1. CdSnAsP (I212121): r2SCAN meta-GGA magnetic moment per atom 0.0 μB per atom
2. Cs8Hg7TiH8F48 (Cm): r2SCAN meta-GGA magnetic moment per atom 0.0 μB per atom